DFT results

Formula  Space group  System  Theory  Remark  Result
gas-phase dissociative electron attachment e⁻ + MoCpH2 → MoH2⁻ + Cp  -  -  PBE0-D3(BJ)//ωB97X-D3(BJ)  not checked against measurements  thermochemical threshold at 0 K 2.37 eV
short-circuited W(110)/Hf0.5Zr0.5O2(001)/W(110) capacitor with a polar Pca2_1 film  -  8 cation planes thick, ordered alloy, bcc W strained to fit the film, abrupt single-domain model, polarization counted from cubic fluorite, with Al in place of all the outermost cations and 1/2 O removed for each outermost cation at its top interface, at the bottom electrode  PBEsol on r2SCAN+rVV10 geometries  the same calculation in r2SCAN+rVV10 missed its lab check; includes any change in the interface's bonding  electron barrier with polarization pointing away from the electrode minus that with it pointing toward the electrode -0.35 eV
InF3(01-12) facet  -  reaction In* + 3 F* + C2H6(g) → In vacancy + InF2(C2H5)(g) + HF(g) at a top In atom (originally bonded to 6 F), 1.17 nm² supercell  ωB97M-V//r2SCAN+rVV10  r2SCAN+rVV10 missed its lab check on which materials etch  energy change of the overall reaction per etched atom 5.29 eV
Mo(C6H6)2 on Si(100)-(2×1) with each dimer atom capped by a single H  -  intact molecule, surface coverage 0.85 nm^-2  RPBE-D3//r2SCAN+rVV10  not checked against measurements; the gap nearly closes, so it's sensitive to the cell and method  E_slab+ads − E_slab − E_ads,free -0.56 eV
CH3C(CH2)C(CH2)(CH3)O* dissociation to CH3C(CH)C(CH2)(CH3)O* + H* at the (0001) surface of ruthenium  -  -  harmonic transition-state theory on r2SCAN+rVV10//rev-vdW-DF2  the same calculation in rev-vdW-DF2 missed its lab check on barriers  log10(k1/s⁻¹), forward step, T = 200 °C 9.8; log10(k1/s⁻¹), forward step, T = 300 °C 10.4; log10(k1/s⁻¹), forward step, T = 400 °C 10.8; lg(k_rev/s⁻¹) at 300 °C, site-normalised, unit coverages 5.5
SiO2(101) (α-cristobalite, 4.9 F/nm²)  -  etch step (*O)3SiF + H(g) → (*O)2SiHF + *O• (H• breaking the Si-O back bond, from the Si side), cell area 1.63 nm²  r2SCAN+rVV10  -  newly formed Si–H bond distance in the product state 1.46 Å
gas-phase reaction MoO2Br2 + Si(NH2)4 → MoO2(NHSi(NH2)3)Br + HBr  -  second reactant: a molecular model of an amino group; surface modeled: silicon nitride  r2SCAN-D4//ωB97X-D3(BJ)  not checked against measurements; the pair has a much lower bound form, so the molecule may stay on the site instead; the new group bends back onto the metal, which a surface may not allow  H(products) − H(reactants) at 298 K 12.0 kJ/mol
single Ag adatom at a densely packed step edge of Mo(110)  -  -  PBEsol  the same calculation in r2SCAN+rVV10 missed its lab check on barriers  migration barrier on the upper terrace, by hopping 0.179 eV; ledge diffusion barrier, hopping at the foot of the step 0.224 eV; energy barrier for an adatom at the upper step edge to hop down to the lower terrace 0.457 eV; Schwoebel barrier for hopping over the step edge (descent saddle less terrace saddle) 0.343 eV
wz-BeO with a cation-site Mg concentration of 8.33%  -  unstressed, disorder represented by a single Be44Mg4O48 quasirandom cell  HSE06  this method missed its lab check  computed electronic band gap (counting any defect levels) 8.83 eV
WS⁺ formation from gas-phase WOS (e⁻ + WOS → WS⁺ + O + 2e⁻)  -  -  CCSD(T)//ωB97X-D3(BJ)  not checked against measurements; a large triples correction; a ground state's spin is unsure  thermochemical threshold at 0 K 14.50 eV
N in place of one Mo atom 2.3 Å below the Mo/Si-terminated tetragonal MoSi2(110) surface  -  N relaxes off the site  r2SCAN+rVV10 on rescaled rev-vdW-DF2 geometries  the same calculation in rev-vdW-DF2 missed its lab check on pure metals; metastable, as the impurity lies over 1 eV lower away from the site  substitutional incorporation energy (N source: gaseous NH3 minus 3/2 H2, Mo sink: crystalline Mo) 5.38 eV; energy of the impurity at this site relative to the same kind of site 4.6 Å deep (negative means more stable here) -0.07 eV
wurtzite AlN with Be on 4.17% of the cation sites and Hf on 4.17% of the cation sites  -  stress-free, one quasi-random Al44Be2Hf2N48 cell  r2SCAN+rVV10  -  crystal density 3.702 g/cc; effective frequency of polar phonons polarized perpendicular to c 658 cm^-1; effective polar phonon frequency along the c axis 598 cm^-1
β-Si3N4(0001) with 6.0 OH and 6.0 NH per nm²  -  H2O adsorbed on a full inhibitor layer of bis(dimethylamino)dimethylsilane (bound by SiMe2(NMe2)2 + H* → SiC4H12N* + C2H7N; 2.0 per nm²), 1.50 nm² cell, gas at 10 Pa  transition-state theory on r2SCAN+rVV10  this method missed its lab check on layers' densities and losses; the slab has a lower form  common logarithm of the fraction of sites occupied by the intact molecule at equilibrium at 250 °C, disregarding reactions -8.9
conversion of CH3C(O)OOH and Ge(OH)3(GeH3) to CH3COOH and Ge(OH)3(OGeH3) in an aqueous medium  -  un-ionized molecules at 1 M in pure water, without explicit solvation  ωB97M-V/SMD//B3LYP-D4  checked against only a few measurements  reaction free energy at 25 °C -367.4 kJ/mol; Eel(products) − Eel(reactants) -373.1 kJ/mol
one He atom on pristine 2D SiO2 (freestanding hexagonal bilayer)  -  at the TS for diffusion through the layer  r2SCAN+rVV10  -  ΔE_def of the membrane 0.00 eV; total magnetization 0.00 μ_B
4H-carborundum  No. 186  fluorine substitutional on carbon adjacent to oxygen at an interstitial site, 4H polytype, charge 0, spin 1/2, on the quasi-cubic site of C, about Cs symmetry, nucleus: Si with 1 F at 1.77 Å and 3 C at 1.84 to 1.85 Å, with the most spin, mean of 2 alike  PBEsol on HSE06 geometries  probably depends on the cell's size  Voronoi atomic spin population ρ 0.125 electrons